{"formula": "tetragonal CmAsTe", "sg": "I4/mmm, no. 139", "xc": "r²SCAN+rVV10", "bulk modulus B0 [GPa]": 68}
{"formula": "orthorhombic RbNaCu2O4", "sg": "Pmmn, no. 59", "xc": "r²SCAN+rVV10", "bulk modulus B0 [GPa]": 45}
{"formula": "Mg2AlB2", "sg": "P-6m2", "xc": "r2SCAN", "bulk modulus B0 [GPa]": 90}
{"formula": "hexagonal LiScTl", "sg": "P6_3/mmc, no. 194", "xc": "r2SCAN", "bulk modulus B0 [GPa]": 53}
{"formula": "Y2SeS", "sg": "R-3m", "xc": "PBE", "bulk modulus B0 [GPa]": 83}
{"formula": "orthorhombic Pt4CuAl3", "sg": "Cmmm, no. 65", "xc": "PBE", "bulk modulus B0 [GPa]": 193}
{"formula": "rhombohedral Be2NiO4", "sg": "R-3m, no. 166", "xc": "r²SCAN+rVV10", "bulk modulus B0 [GPa]": 104}
{"formula": "cubic LiGdMgSn", "sg": "F-43m, no. 216", "xc": "r2SCAN", "bulk modulus B0 [GPa]": 43}
{"formula": "monoclinic Sn9Si16O30S20", "sg": "C2, no. 5", "xc": "r²SCAN+rVV10", "bulk modulus B0 [GPa]": 33}
{"formula": "tetragonal SrCaRh4As4", "sg": "P4/mmm, no. 123", "xc": "r2SCAN", "bulk modulus B0 [GPa]": 79}
{"formula": "CdSe", "sg": "Fm-3m", "xc": "r²SCAN+rVV10", "bulk modulus B0 [GPa]": 74, "lab value": "bulk modulus = 74 GPa (6-coordinate, high-pressure phase)"}
{"formula": "tetragonal KAg2GeTe4", "sg": "I-42m, no. 121", "xc": "r2SCAN", "bulk modulus B0 [GPa]": 29}